crystal & case & theory & shortest Mg-Al distance [Å] & shortest Mg-Sc distance [Å] & Bader charge of the Mg solute [e] & expansion normal to the boundary, relative to the clean one [Å] \\
\hline
Mg_Sc substitutional defect at the Σ11 (113)/[1$\bar{1}$0] symmetric tilt GB in L1₂ Al$_{3}$Sc & 1.81 solute atoms/nm² & r2SCAN & 2.82 & 2.87 & 1.49 & -0.04 \\